fluorite-type LuH2 (space group Fm-3m)
functional: DFT-r2SCAN
D_calc: 9.45 g cm⁻³
atomisation energy per atom: 3.76 eV per atom
DOS at the Fermi level: 0.182 per eV per atom
experiment: density 9.22 g/cm³ (fluorite)

Cd(OH)2·2H2O (space group C2/m)
functional: r2SCAN+rVV10
D_calc: 3.42 g cm⁻³
decomposition energy ΔEd (compound minus competing phases): 76 meV/atom
atomisation energy per atom: 3.48 eV per atom

Ti5Nb5Ge6 (space group Amm2)
functional: DFT-r2SCAN
D_calc: 7.27 g cm⁻³
decomposition energy ΔEd (compound minus competing phases): 27 meV/atom
atomisation energy per atom: 5.55 eV per atom
DOS at the Fermi level: 0.68 per eV per atom

tetragonal Na3SbS4 (space group P-421c)
functional: DFT-r2SCAN
D_calc: 2.84 g cm⁻³
decomposition energy ΔEd (compound minus competing phases): -15 meV/atom
atomisation energy per atom: 3.14 eV per atom

YCCl (space group C2/m)
functional: r2SCAN+rVV10
D_calc: 3.82 g cm⁻³
decomposition energy ΔEd (compound minus competing phases): 17 meV/atom
atomisation energy per atom: 6.00 eV per atom
DOS at the Fermi level: 0.24 per eV per atom

B2 YIn (space group Pm-3m)
functional: DFT-PBEsol
D_calc: 6.65 g cm⁻³
DOS at the Fermi level: 0.50 per eV per atom

SrOsSi (space group P4/nmm)
functional: DFT-PBE
D_calc: 6.90 g cm⁻³
decomposition energy ΔEd (compound minus competing phases): -79 meV/atom
atomisation energy per atom: 5.25 eV per atom
DOS at the Fermi level: 0.44 per eV per atom

antifluorite K2Se (space group Fm-3m)
functional: r2SCAN+rVV10
D_calc: 2.35 g cm⁻³
decomposition energy ΔEd (compound minus competing phases): -174 meV/atom
atomisation energy per atom: 2.81 eV per atom
experiment: density 2.29 g/cm³, cohesive energy 2.53 eV per atom (298 K)

IrInSn (space group P4/nmm)
functional: DFT-PBEsol
D_calc: 11.15 g cm⁻³
DOS at the Fermi level: 0.52 per eV per atom

Bi2O2Se (space group I4/mmm)
functional: r2SCAN+rVV10
D_calc: 9.58 g cm⁻³
decomposition energy ΔEd (compound minus competing phases): -70 meV/atom
atomisation energy per atom: 3.81 eV per atom

Y2TiSnO7 (space group Imma)
functional: DFT-r2SCAN
D_calc: 5.63 g cm⁻³
decomposition energy ΔEd (compound minus competing phases): 10 meV/atom
atomisation energy per atom: 6.52 eV per atom

UNbO5F (space group P-1)
functional: r2SCAN+rVV10
D_calc: 6.17 g cm⁻³
decomposition energy ΔEd (compound minus competing phases): 34 meV/atom
atomisation energy per atom: 6.63 eV per atom

LaSb2 (space group I4/mmm)
functional: DFT-PBE
D_calc: 6.13 g cm⁻³
decomposition energy ΔEd (compound minus competing phases): 154 meV/atom
atomisation energy per atom: 3.93 eV per atom
DOS at the Fermi level: 0.49 per eV per atom

ThAu2 (space group P6/mmm)
functional: DFT-r2SCAN
D_calc: 15.23 g cm⁻³
decomposition energy ΔEd (compound minus competing phases): -62 meV/atom
atomisation energy per atom: 5.04 eV per atom
DOS at the Fermi level: 0.53 per eV per atom

CeThAsTe2 (space group Cmcm)
functional: DFT-r2SCAN
D_calc: 7.13 g cm⁻³
atomisation energy per atom: 5.01 eV per atom

1T-PtTe2
functional: optB86b-vdW
D_calc: 9.96 g cm⁻³
decomposition energy ΔEd (compound minus competing phases): -73 meV/atom
DOS at the Fermi level: 0.46 per eV per atom
experiment: density 10.16 g/cm³ (moncheite)

ordered AlTe0.5Se0.5 (space group P2_1/m)
functional: r2SCAN+D4
D_calc: 3.78 g cm⁻³
decomposition energy ΔEd (compound minus competing phases): 40 meV/atom

KPrTe2 (space group R-3m)
functional: r2SCAN+rVV10
D_calc: 4.81 g cm⁻³
decomposition energy ΔEd (compound minus competing phases): -128 meV/atom

Hg2Zr5N4 (space group R-3m)
functional: DFT-r2SCAN
D_calc: 9.33 g cm⁻³
atomisation energy per atom: 5.86 eV per atom
DOS at the Fermi level: 0.418 per eV per atom

Li2PbZn3Cl12 (space group P-31m)
functional: DFT-r2SCAN
D_calc: 3.36 g cm⁻³
decomposition energy ΔEd (compound minus competing phases): 33 meV/atom
atomisation energy per atom: 2.79 eV per atom

LaYTe3 (space group Fddd)
functional: r2SCAN+rVV10
D_calc: 5.44 g cm⁻³
decomposition energy ΔEd (compound minus competing phases): 65 meV/atom
atomisation energy per atom: 4.94 eV per atom

YSnSbO6 (space group P-31c)
functional: DFT-r2SCAN
D_calc: 6.00 g cm⁻³
decomposition energy ΔEd (compound minus competing phases): 22 meV/atom
atomisation energy per atom: 5.35 eV per atom

SmPaO4 (space group P4/mmm)
functional: DFT-r2SCAN
D_calc: 9.24 g cm⁻³
decomposition energy ΔEd (compound minus competing phases): 16 meV/atom

CaRhSi (space group P4/nmm)
functional: DFT-r2SCAN
D_calc: 4.85 g cm⁻³
decomposition energy ΔEd (compound minus competing phases): 12 meV/atom
atomisation energy per atom: 4.96 eV per atom
DOS at the Fermi level: 0.45 per eV per atom

norbergite-type Al3BO6
functional: DFT-r2SCAN
D_calc: 3.77 g cm⁻³
decomposition energy ΔEd (compound minus competing phases): 14 meV/atom
atomisation energy per atom: 6.53 eV per atom

Li2HfF6 (space group P-31m)
functional: DFT-r2SCAN
D_calc: 5.21 g cm⁻³
decomposition energy ΔEd (compound minus competing phases): -41 meV/atom

LaZrOs4 (space group P-3m1)
functional: DFT-PBE
D_calc: 15.11 g cm⁻³
decomposition energy ΔEd (compound minus competing phases): 44 meV/atom
atomisation energy per atom: 7.53 eV per atom
DOS at the Fermi level: 0.92 per eV per atom

Th7Rh3 (space group P6_3mc)
functional: DFT-r2SCAN
D_calc: 11.77 g cm⁻³
decomposition energy ΔEd (compound minus competing phases): -9 meV/atom
atomisation energy per atom: 6.40 eV per atom
DOS at the Fermi level: 1.04 per eV per atom
experiment: density 11.71 g/cm³ (D10_2, X-ray diffraction)

fluorite-type BaBr2 (space group Fm-3m)
functional: DFT-r2SCAN
D_calc: 4.28 g cm⁻³
decomposition energy ΔEd (compound minus competing phases): -830 meV/atom
atomisation energy per atom: 4.11 eV per atom
experiment: BaBr2 (Pnma): cohesive energy 4.04 eV per atom (heats of formation); BaBr2 (orthorhombic, Pnma): density 4.781 g/cm³ (298 K)

AcSBr (space group Pnma)
functional: r2SCAN+rVV10
D_calc: 6.58 g cm⁻³
decomposition energy ΔEd (compound minus competing phases): -29 meV/atom
atomisation energy per atom: 5.32 eV per atom

KPmF4 (space group P4/mmm)
functional: DFT-r2SCAN
D_calc: 4.47 g cm⁻³
decomposition energy ΔEd (compound minus competing phases): 32 meV/atom

K2Tl10U3O15 (space group C2/m)
functional: DFT-r2SCAN
D_calc: 8.62 g cm⁻³
decomposition energy ΔEd (compound minus competing phases): 22 meV/atom
atomisation energy per atom: 4.64 eV per atom